First-principles data

GaS, bismuth atom occupying a sulfur lattice site (Bi_S) in a sheet, 1/18 substitution
functional: PBEsol
remark: doubtful
total spin magnetic moment of the cell: 1 μB

VTiHf2O8 [P1], neutral vanadium-on-hafnium antisite (site 2 of 2), simulation box of 36 atoms
functional: PBEsol
remark: doubtful: it relaxed to a cell whose proportions differ from the given one's by over 8%
total spin magnetic moment of the cell: 4 μB
highest spin moment of any atom: 0.737 μB

ZnMgSiO4 [I212121], gallium atom occupying a zinc lattice site (Ga_Zn), 1/4 substitution
functional: PBE
remark: doubtful
total spin magnetic moment of the cell: 0.249 μB
highest spin moment of any atom: 0.161 μB

VInC2 [R3m], phosphorus atom occupying a carbon lattice site (P_C) (next to 1 In and 3 V), 7.14% P doping
functional: revPBE
remark: doubtful: the moment doesn't fit the electron count, so bands are partly filled on this k-mesh
total spin magnetic moment of the cell: 0.529 μB
highest spin moment of any atom: 0.103 μB

Zr2SSe2Te [P3m1], Ta substituting for Zr (6-fold site), 1 in 8
functional: PBE
remark: doubtful: the moment doesn't fit the electron count, so bands are partly filled on this k-mesh
total spin magnetic moment of the cell: 0.771 μB
highest spin moment of any atom: 0.403 μB

ordered Sb2S0.5Se2.5, neutral selenium-site vacancy (V_Se) (site 1 of 3) in a sheet, simulation box of 20 atoms
functional: PBEsol
remark: doubtful
total spin magnetic moment of the cell: 0.195 μB
highest spin moment of any atom: 0.034 μB

rocksalt CdS [Fm-3m], gold atom occupying a cadmium lattice site (Au_Cd), 1/16 substitution
functional: r2SCAN
remark: doubtful: the moment doesn't fit the electron count, so bands are partly filled on this k-mesh
total spin magnetic moment of the cell: 0.852 μB
highest spin moment of any atom: 0.245 μB

rocksalt BaTe, neutral interstitial hydrogen atom (H_i), simulation box of 32 atoms
functional: PBE
total spin magnetic moment of the cell: 1 μB
highest spin moment of any atom: 0.269 μB

ordered Ge1.5Si1.5N4 [Imm2], aluminum atom occupying a silicon lattice site (Al_Si) (6-fold site), 1/6 substitution
functional: WC
remark: doubtful: the moment doesn't fit the electron count, so bands are partly filled on this k-mesh
total spin magnetic moment of the cell: 0.830 μB
highest spin moment of any atom: 0.034 μB

wurtzite MgTe, arsenic atom occupying a tellurium lattice site (As_Te), 1/18 substitution
functional: WC
remark: doubtful
total spin magnetic moment of the cell: 0.257 μB
highest spin moment of any atom: 0.109 μB

MnLi2O2 [P-3m1], nitrogen atom occupying an oxygen lattice site (N_O), 25% N doping
functional: LAK
total spin magnetic moment of the cell: 9 μB
highest spin moment of any atom: 4.494 μB

AgMoRb2Cl6 [Fm-3m], sulfur atom occupying a chlorine lattice site (S_Cl), 1/18 substitution
functional: PBE
total spin magnetic moment of the cell: 8 μB
highest spin moment of any atom: 2.857 μB